Simulation summary

LiLuGe2O6 (space group P-31c), gap: HSE06, wavelength: 589, thickness: 500 by r2SCAN with independent particles and HSE06's gap, at 589 nm → refractive index at 589 nm, if that lies below the direct gap 1.90, birefringence at 589 nm, if that lies below the direct gap 0.025
As2O3 (arsenic trioxide) (space group Fdd2), gap: HSE06, wavelength: 589, thickness: 500 by r2SCAN+D4 with independent particles and HSE06's gap, at 589 nm → refractive index at 589 nm, if that lies below the direct gap 1.86, birefringence at 589 nm, if that lies below the direct gap 0.117
BaLuF5 (space group P4/nbm), gap: HSE06, wavelength: 589, thickness: 500 by r2SCAN with independent particles and HSE06's gap, at 589 nm → refractive index at 589 nm, if that lies below the direct gap 1.60, birefringence at 589 nm, if that lies below the direct gap 0.018
GaTaO4 (gallium tantalate) (space group Cmmm), gap: HSE06, wavelength: 589, thickness: 500 by r2SCAN with independent particles and HSE06's gap, at 589 nm → refractive index at 589 nm, if that lies below the direct gap 2.14, birefringence at 589 nm, if that lies below the direct gap 0.183
Pb2InBr5 (space group I4/mcm), gap: HSE06, wavelength: 589, thickness: 500 by r2SCAN+rVV10 with independent particles and HSE06's gap, at 589 nm → refractive index at 589 nm, if that lies below the direct gap 2.57, birefringence at 589 nm, if that lies below the direct gap 0.072
Fr2GeH6 (space group Fm-3m), gap: HSE06, wavelength: 589, thickness: 500 by r2SCAN with independent particles and HSE06's gap, at 589 nm → refractive index at 589 nm, if that lies below the direct gap 1.87, birefringence at 589 nm, if that lies below the direct gap 0.000